Simulation summary

PbBaCs2Cl6 (space group P4/mmm), at 4 GPa; DFT (PBE); cell parameter a 5.613 angstrom; c-axis lattice parameter 11.21 angstrom; calculated density 3.871 g/cc; ⟨d_NN⟩ 2.999 angstrom; shortest Pb–neighbor distance in the first coordination shell 2.725 angstrom; maximum first-shell Pb–neighbour separation r_max 2.807 angstrom
RhRu (space group C2), biaxially strained by -0.5% in the (010) plane; DFT (r2SCAN); cell parameter a 8.085 angstrom; b-axis length 4.707 angstrom; c-axis lattice parameter 5.045 angstrom; calculated density 12.50 g/cc; ⟨d_NN⟩ 2.637 angstrom; shortest Ru–neighbor distance in the first coordination shell 2.634 angstrom